First-principles data

Crystal & Space group & Case & Functional & Remark & Result \\
\hline
native copper oxide modeled as Cu2O(100) with 5.6 bridging OH nm⁻² & - & reaction [C2H3O2]* + Ru(EtCp)2 → EtCp* + [C2H3O2]Ru(EtCp)* (Ru(EtCp)2 = bis(ethylcyclopentadienyl)ruthenium) at a full inhibitor layer of acetic acid (bound by AcOH + OH* → C2H3O2* + H2O; 5.6 per nm²), less one molecule per cell,, 1.43 nm² cell, gas at 10 Pa & transition-state theory on rev-vdW-DF2//r2SCAN+rVV10 & not checked against measurements; from a constrained structure, not a true saddle; the constraint may raise the top; the product can fall back, so it assumes a further step that takes 1 s; with estimated vibrations & lg(r_net / s⁻¹) per site, competing pathways excluded, T = 150 °C -43.4; lg(r_net / s⁻¹) per site, competing pathways excluded, T = 250 °C -37.9; lg(r_net / s⁻¹) per site, competing pathways excluded, T = 350 °C -34.1 \\
calcium palladium phosphide (CaPd2P2) & #139 & - & HSE06 & not checked against measurements & ρ₀λ product along a (constant mean free path approximation) 16.3 ×10⁻¹⁶ Ω m²; c-axis ρ₀λ figure of merit in the constant-mean-free-path approximation 9.85 ×10⁻¹⁶ Ω m²; (ρ₀λ)_avg, average over transport directions, constant mean free path 13.4 ×10⁻¹⁶ Ω m² \\
a-TiO2 with an OH site density of 4.1 sites/nm² & - & reaction O-H* + Ti(NMe2)4 → O-Ti(NMe2)3* + HNMe2 (Ti(NMe2)4 = tetrakis(dimethylamido)titanium) at a full inhibitor layer of acetic acid (bound by AcOH + OH* → C2H3O2* + H2O; 4.1 per nm²), less one molecule per cell,, 1.46 nm² cell, gas at 10 Pa & transition-state theory on r2SCAN+rVV10 & not checked against measurements; from a constrained structure, not a true saddle; one patch of a glass that a learned potential made; with estimated vibrations & Arrhenius activation energy of the reaction from the adsorbed state at 250 °C 0.11 eV; log10 of the prefactor of the reaction from the adsorbed state in s⁻¹ at 250 °C 7.6; log k (base 10, k in s⁻¹) for the surface reaction from the adsorbed state at 250 °C 6.5; decadic logarithm of the reverse reaction rate constant, k in s⁻¹, at 250 °C -2.0; log10 of the reactive sticking probability at 250 °C -5.5 \\
3-atom Mo cluster on CH3-terminated Si(111), with one CH3 per top-layer Si atom & - & lowest flat-lying form & r2SCAN+rVV10 & the flat form isn't level & smallest Mo-Mo separation within the cluster 2.16 angstrom; nearest-neighbor distance to a surface H atom 2.29 angstrom; total Bader charge of the cluster 0.16 e; ms of the cluster (Hirshfeld, net) 1.8 μ_B; energy to detach the cluster from the support with its shape held frozen (positive if bound) 0.72 eV \\
baddeleyite (zirconia) & - & interstitial C (C_i), charge +2, atom: C with 2 O at 1.31 to 1.33 Å and 2 Zr at 2.37 to 2.64 Å, part of the defect & r2SCAN ΔSCF & such values missed their lab check & initial-state contribution to the C 1s core-level shift relative to interstitial C in charge state +4 -3.21 eV \\
low-density a-InGaZnO4 (ρ = 5.53 g/cm³) & - & O atom (bonded to 1 In, 1 Ga and 2 Zn; to 2 Ga and 3 Zn without the defect; 2.97 Å from the defect) at interstitial H (charge +1; as a hydroxyl; nearest metals In at 2.5 Å, Zn at 2.6 Å, In at 2.6 Å, Zn at 2.7 Å and Ga at 2.9 Å) & LAK on r2SCAN geometries & such values missed their lab check; a learned potential made the glass; includes a lasting rearrangement of the glass & C_Q (e²qQ/h) of ¹⁷O -3.08 MHz \\
an extra In atom in amorphous SiOCN with 11% H & - & charge +3, Fermi level at mid-gap, mean over cells' lowest sites & r²SCAN & not checked against measurements; the glass is a bond-switching model; the glass settled further in some cells & E_sol (ref. bulk In) 7.02 eV; incorporation energy relative to an isolated In atom 4.62 eV \\
reaction of adsorbed AlH(CH3)2Cl with adsorbed Ti(CH3)Cl2 to give adsorbed Al(CH3)2Cl and adsorbed TiH(CH3)Cl2 on Al-terminated γ-TiAl(110) & - & - & harmonic transition-state theory on optB88-vdW//rev-vdW-DF2 & the same calculation in rev-vdW-DF2 missed its lab check on barriers; a bond is so stretched that an adsorbate may be little more than its pieces; the saddle is only one stage's, and another may be higher; the barrier may be far too high, as the path may not begin at the reactant's lowest pose; the path may not begin at the reactant's pose; DFT didn't follow the whole path & base-10 logarithm of the per-site forward rate constant in s⁻¹ at 200 °C and unit coverages 9.0; base-10 logarithm of the per-site forward rate constant in s⁻¹ at 300 °C and unit coverages 9.5; base-10 logarithm of the per-site forward rate constant in s⁻¹ at 400 °C and unit coverages 9.9 \\
gas-phase dissociative ionization e⁻ + InMe2(SiCl3) → InMe(SiCl3) + CH3⁺ + 2 e⁻ & - & - & B2GP-PLYP-D3(BJ)//ωB97X-D3(BJ) & not checked against measurements & 0 K thermochemical threshold energy 12.37 eV \\
self-trapped holes (a peroxide at charge +2) in amorphous In-Zn oxide (In:Zn = 5:1) & - & on atoms within a few Å of an O site at the top of the valence band, originally bonded to Zn at 1.87 Å, Zn at 1.88 Å, In at 2.07 Å, Fermi level at the conduction band minimum, against the perfect film & HSE06 (relaxed in HSE06) & a learned potential made the glass; not checked against measurements, and a related check on crystals missed; one site in one model & formation energy in charge state +2 2.31 eV; formation energy in charge state +1 1.34 eV \\
Al at the Σ3 (111)[1-10] STGB in bcc Mo & - & substituting for Mo, 5.82 solute atoms per nm² & PBEsol + Landauer transport & the same calculation in r2SCAN missed its lab check on pure metals' clean boundaries; may not be converged & additional specific resistance due to the solute 0.573 fΩ m²; specific resistance 1.34 fΩ m²; 1 − T̄ (T̄ = mean electron transmission probability) 62.7 %; area-normalised Landauer conductance, G/A 0.4662 ×10¹⁵ S/m² \\
single Ni atom on freestanding 1H-WSe2 monolayer with two adjacent Se column vacancies (four Se atoms missing) & - & - & r2SCAN+rVV10 & not checked against measurements; a trap on the path costs more to leave; assumes that the spin changes freely; leaving the opening costs more & through-plane migration barrier across the sheet from the landing site 0.87 eV \\